{"formula": "orthorhombic Cs2Cu2GeSe4", "sg": "Ibam", "case": "temperature: 300", "xc": "Boltzmann equation in r2SCAN", "r2SCAN average phonon linewidth-to-frequency ratio at 300 K [%]": 15.7}
{"formula": "cubic CuSe", "sg": "F-43m", "xc": "r²SCAN", "density ρ [g/cc]": 5.88, "signed distance to the hull of all other phases (positive above) [meV per atom]": 15, "cohesive energy [eV per atom]": 3.40, "DOS at EF [per eV per atom]": 0.81, "experiment": "CuSe (P63/mmc): density 5.99 g/cm³ (298 K), cohesive energy 603 kJ/mol (heats of formation)"}
{"formula": "cubic Cu9Al3Sn", "sg": "P-43m", "xc": "r2SCAN, from the optical spectrum", "conduction-electron plasma energy [eV]": 3.97}
{"formula": "rhombohedral GeSbTe3", "sg": "R3m", "xc": "r2SCAN+D4", "ΔHf [eV per atom]": -0.06}
{"formula": "cubic Ag3Sn", "sg": "Pm-3m", "xc": "phonons alone in r2SCAN, at 300 K", "r2SCAN electron mean free path at 300 K [nm]": 12.0}
{"formula": "tetragonal Ta5AlGe2", "sg": "I4/mcm", "case": "wavelength: 1240, thickness: 10", "xc": "r²SCAN", "CIELAB yellow-blue coordinate b*": 4, "chroma √(a*² + b*²)": 4, "fraction of incident solar radiation absorbed by a flat surface [%]": 45, "luminous transmittance in daylight (10 nm film) [%]": 23, "spectral width of the hyperbolic region [eV]": 0.00, "absolute reflectance anisotropy between polarizations at 1240 nm [points]": 4}
{"formula": "hexagonal ReB", "sg": "P-6m2", "case": "(11-21) face", "xc": "r²SCAN", "workfunction [eV]": 4.22}
{"formula": "hexagonal Rb2Te2", "sg": "P63/mmc", "xc": "r2SCAN+rVV10", "ΔHf [eV per atom]": -1.00}
{"formula": "BeTe", "sg": "F-43m", "xc": "HSEsol", "V/N [A^3/atom]": 21.9}
{"formula": "rhombohedral ScAsS3", "sg": "R-3", "xc": "vdW-DF-cx", "V/N [A^3/atom]": 20.9}
{"formula": "cubic Hf4Ni3CuSn4", "sg": "P-43m", "xc": "r²SCAN", "ΔHf [eV per atom]": -0.57}
{"formula": "eta-AuSn4", "sg": "Ccce", "case": "(130) face", "xc": "r²SCAN", "surface energy γ [J m-2]": 0.45}